Compound & Case & Theory & Remark & Smallest bonded Mg–O distance [angstrom] & Largest bonded Mg–O distance [angstrom] & d(Mg–Cl_ads) [angstrom] \\
\hline
bare MgO(100) surface & surface Mg atom (bonded to 5 O, and to Cl of the adsorbate; 0.1 Å above the adsorbate-free surface's top heavy atom; one of 4 alike) beside intact adsorbed TaCl5, coverage 0.71 per nm² & r2SCAN+rVV10 & a bond of the surface opens & 2.01 & 2.33 & 2.60 \\